Simulation summary

* 4H-carborundum, vanadium on the Si site paired with an interstitial H atom, 4H polytype, charge -1, spin 1/2, on the hexagonal site of Si, about Cs symmetry, nucleus: C with 3 Si at 1.85 Å and 1 V at 2.07 Å, 2.07 Å from the atom with the most spin: r2SCAN on HSE06 geometries (remark: in a test radical the isotropic part was over 25% off the all-electron value) isotropic ¹³C hyperfine coupling constant -10.3 MHz, axial component b of the carbon-13 hyperfine tensor (A∥ = a + 2b) -1.47 MHz
* C (carbon) (Fd3̄m), point defect Pt_C, charge -2, spin 1, about C3v symmetry, nucleus: C with 4 C at 1.48 to 1.56 Å and 1 Pt at 2.52 Å, 2.52 Å from the atom with the most spin, mean of 3 alike: DD-PBE0 on HSE06 geometries (remark: the ground state is unsure) isotropic ¹³C hyperfine coupling constant 7.00 MHz, axial component b of the carbon-13 hyperfine tensor (A∥ = a + 2b) 0.56 MHz, spin density integrated over the atom's Voronoi cell 0.021 electrons